Computed values

With rVV10, we obtain for H16O4P2Si6 (P-1, #2) an E_f of -0.52 eV/atom.